{"compound": "(112̄0) LaYAsSb surface", "space_group": "R3m, #160", "system": "film thickness 10.8 Å", "method": "PBEsol", "surface formation energy [J m⁻²]": 1.19}